* the reaction CHC(CH)O* + O* → CHC(C)O* + OH* on Ru(10-15): harmonic transition-state theory on optB88-vdW//rev-vdW-DF2 (remark: the same calculation in rev-vdW-DF2 missed its lab check on barriers) log10 of the forward rate constant in s⁻¹ (200 °C, per site at unit coverages) -3.2, log10 of the forward rate constant in s⁻¹ (300 °C, per site at unit coverages) -0.4, log10 of the forward rate constant in s⁻¹ (400 °C, per site at unit coverages) 1.6, log10 of the backward rate constant in s⁻¹ (300 °C, per site at unit coverages) 0.9
* SiH<sub>3</sub>(NiPr<sub>2</sub>) on an amorphous HfO<sub>2</sub> film surface with [OH] = 6.7 nm⁻², adsorbed without dissociation, 0.84/nm²: ωB97M-V//r²SCAN+rVV10 (remark: not checked against measurements; one small patch, and a learned potential made the glass) adsorption energy (negative if bound) -1.11 eV
* gaseous butanal, C atom (bonded to 3 H and C), isolated, in vacuum: r²SCAN ΔSCF on r²SCAN+rVV10 geometries core-level C 1s binding energy (from the vacuum level, calibrated to one measured line) 290.79 eV, core-level C 1s binding-energy shift (relative to C bonded to 4 H in gaseous CH4) -0.05 eV, initial-state part of the C 1s shift (relative to C bonded to 4 H in gaseous CH4) 0.44 eV, final-state (screening) part of the C 1s shift (relative to C bonded to 4 H in gaseous CH4) -0.49 eV
* the gas-phase dissociative ionization e⁻ + GaMe(NH2)2 → GaMe(NH2) + NH2⁺ + 2 e⁻: r²SCAN-D4//ωB97X-D3(BJ) (remark: not checked against measurements) thermochemical threshold energy at 0 K 14.73 eV
* aqueous conversion of [TeCl3(OH)(H2O)] (distorted square pyramidal, singlet) to [TeCl3(OH)(H2O)2] (octahedral, singlet), H₂O(l) used to balance the equation: ωB97M-V/SMD//B3LYP-D4 with no outer waters (remark: not checked against measurements) standard Gibbs energy change at 25 °C 12.0 kJ/mol
* Be-doped InP (F-43m, 6.25% of In sites substituted, 1.2×10²¹ cm⁻³), neutral dopants periodically arranged on sites of -43m symmetry, undoped lattice constants from r2SCAN+rVV10: r2SCAN meta-GGA (remark: not checked against measurements) mean nearest-neighbor distance of Be 2.267 Å, displacement of Be from the lattice site 0.00 Å, mean nearest-neighbor distance of the replaced atom in the undoped host 2.549 Å
* bare (111) face of Cu, one impact of a neutral 25 eV Cl atom, normal impact, aim point at in-plane distances of 0.71 and 1.90 Å from two outermost-layer Cu atoms, sample at 0 K, depths referenced to the topmost host atom, negative outward: r²SCAN molecular dynamics (remark: one trajectory, not a mean) kinetic energy of the slab (at 0.7 fs) 0.00 eV, kinetic energy of the slab (at 5.9 fs) 0.00 eV, kinetic energy of the slab (at 11 fs) 0.01 eV, kinetic energy of the slab (at 16.3 fs) 0.29 eV, kinetic energy of the slab (at 19.1 fs) 3.09 eV, kinetic energy of the slab (at 25.6 fs) 14.68 eV
* substitutional H on an O site (H_O) in low-density amorphous InGaZnO<sub>4</sub> (4.75 g/cm³), 6-site average, local environment 2 In + 1 Ga: HSE06 hybrid DFT (remark: a learned potential made the glass; not checked against measurements) lowest single-hop barrier (charge +1, H moves among the metals) 1.75 eV
* amorphous Si<sub>3</sub>N<sub>4</sub> film surface with NH<sub>2</sub> and NH site densities of 4.3 and 4.3 nm⁻², respectively, reaction [C4H10N]H* + Ru(EtCp)2 → [C4H10N]Ru(EtCp)* + EtCpH (Ru(EtCp)2 = bis(ethylcyclopentadienyl)ruthenium) at a full inhibitor layer of butylamine (bound by BuNH2 → C4H11N*; 1.7 per nm²), surface cell area 1.16 nm², p = 10 Pa: transition-state theory on rev-vdW-DF2//r²SCAN+rVV10 (remark: not checked against measurements; a spectator ligand has slipped on or left its metal; an unconfirmed saddle; its edge-sharing tetrahedra may be unusually reactive; one patch of a glass that a learned potential made; other bonds change too; the slab has a lower form; with estimated vibrations) log10 of the net rate per site in s⁻¹, ignoring competing reactions (150 °C) -29.3, log10 of the net rate per site in s⁻¹, ignoring competing reactions (250 °C) -24.0, log10 of the net rate per site in s⁻¹, ignoring competing reactions (350 °C) -20.3
* ZrCl<sub>4</sub> on a Ge(100)-(2×1) slab whose dimer atoms each carry one H, adsorbed without dissociation, 0.78/nm²: ωB97M-V//r²SCAN+rVV10 (remark: not checked against measurements) adsorption energy (negative if bound) -0.70 eV
* the gas-phase reaction Ga(OEt) → GaH + MeCHO: ωB97M(2)//PBE0-D3(BJ) (remark: not checked against measurements) reaction enthalpy at 298 K 195.8 kJ/mol
* clean TiN(100), surface N atom (bonded to 5 Ti, and to Ta of the adsorbate; 0.1 Å above the adsorbate-free surface's top heavy atom) beside intact adsorbed TaCl5, at a coverage of 0.86/nm²: r²SCAN ΔSCF on r²SCAN+rVV10 geometries (remark: its lab check passed, but had no case like this) core-level N 1s binding energy (from the Fermi level, calibrated to one measured line) 397.84 eV, core-level N 1s binding-energy shift (relative to the substrate's own line) 0.62 eV, initial-state part of the N 1s shift (relative to the substrate's own line) 0.59 eV, final-state (screening) part of the N 1s shift (relative to the substrate's own line) 0.03 eV
* Os<sub>2</sub>Al<sub>3</sub> (I4/mmm, no. 139), (001)-oriented single crystal, current direction [100], completely diffuse boundary scattering at the surfaces: r²SCAN + a Boltzmann size-effect model (remark: not checked against measurements; its bulk resistivity comes from a calculation that missed its lab check) thin-film resistivity at 295 K (5 nm thick) 13.0 μΩ cm, thin-film resistivity at 295 K (10 nm thick) 11.5 μΩ cm, thin-film resistivity at 295 K (20 nm thick) 10.7 μΩ cm
* the reaction WH2* → WH* + H* on W(110): harmonic transition-state theory on rev-vdW-DF2 (remark: this method missed its lab check on barriers) log10 of the forward rate constant in s⁻¹ (200 °C) 7.8, log10 of the forward rate constant in s⁻¹ (300 °C) 8.7, log10 of the forward rate constant in s⁻¹ (400 °C) 9.4, log10 of the backward rate constant in s⁻¹ (300 °C, per site at unit coverages) 10.4
* the reaction AlBrI3* → AlI3* + Br* on Al/Sc-terminated Al3Sc(111): rev-vdW-DF2 (remark: this method missed its lab check; a lower path, on which other bonds change too, may exist) activation barrier from the adsorbed reactant 0.86 eV
* a-SiO<sub>2</sub> (4.1 OH/nm²), reaction O-H* + Si2Cl6 → O-Si(SiCl3)Cl2* + HCl at a full inhibitor layer of (dimethylamino)trimethylsilane (bound by SiMe3(NMe2) + H* → SiC3H9* + C2H7N; 2.8 per nm²), slab cell with a surface area of 1.45 nm²: rev-vdW-DF2//r²SCAN+rVV10 (remark: not checked against measurements; one patch of a glass that a learned potential made; the slab has a lower form) transition-state energy (relative to the separated reactants) 2.12 eV, activation barrier (from the adsorbed state) 2.58 eV, shift of the transition-state energy by the inhibitor (inhibited less uninhibited surface, each at its best site) 2.00 eV, reaction energy (from the separated reactants to the adsorbed products) 0.89 eV, reaction energy (from the separated reactants to the separated products) 1.10 eV